With r²SCAN, we obtain for V_As (q = 0) (8-fold site) in tetragonal Ca2La4As3N2 in I4/mmm, #139 (33 atoms per supercell) a DOS near E_F (about ±0.4 eV) of 0.274 states/eV per atom.
Calculations on tetragonal Mg4Ag5Sn in P4/mmm, #123 with MVS yield a DOS near E_F (about ±0.2 eV) of 0.273 states/eV per atom.